Computed values

zinc-blende InAs (F-43m), Nb on In's site | r2SCAN+rVV10 (remark: the spin is unsure) | number of unpaired spins in charge state +2: 0.0 | number of unpaired spins in charge state +1: 1 | number of unpaired spins in charge state 0: 2 | Nb site-projected magnetic moment inside the PAW augmentation sphere, defect charge +1: 0.73 Bohr magnetons | Nb site-projected magnetic moment inside the PAW augmentation sphere, defect charge 0: 1.31 Bohr magnetons
Si-N bond breaking in silicon nitride (modeled by the cluster Si(NH$_2$)$_3$-N(SiH$_3$)$_2$) by an aqueous etchant of HF plus H$_3$PO$_4$, 3 further explicit waters, etchant at 1 mol/L, its parts already together, associative path | ωB97M-V/SMD//B3LYP-D4 (remark: this method missed its lab check) | Gibbs free energy change at 25 °C from the separated reactants to transition state 4 (H-transfer step): -79.7 kJ/mol | relative Gibbs energy of intermediate 4 (adduct, 25 °C, separated reactants taken as zero): -83.7 kJ/mol | relative free energy ΔG of the Si–N bond-breaking transition state TS5 at 25 °C (separated reactants taken as zero): -66.9 kJ/mol | ΔG(separated reactants → product complex) at 25 °C: -125.9 kJ/mol